{"compound": "monoclinic GaInSTe2", "space_group": "Cc, #9", "system": "(001)-plane biaxial strain: -0.5%", "method": "GW (G0W0@HSE06)", "calculated bandgap [eV]": 2.52}
{"compound": "cubic PdIrYLa", "space_group": "F-43m, #216", "method": "vdW-DF-C09", "DOS near EF (about ±0.2 eV) [states/eV per atom]": 0.598, "Fermi velocity averaged over the Fermi surface [10⁵ m/s]": 5.457}